First-principles data

When HfO2 (Pca2₁) doped with Ti at 6.25% of the cation sublattice (εxx = εyy = 0% referred to the polar phase's (111) plane, this phase's own lowest-energy orientation, one SQS realization, Hf30Ti2O64) is calculated with r²SCAN+rVV10 (remark: not checked against measurements), the shortest edge of the pseudocubic cell is 4.996 Å, the middle edge of the pseudocubic cell is 5.027 Å and the longest edge of the pseudocubic cell is 5.224 Å.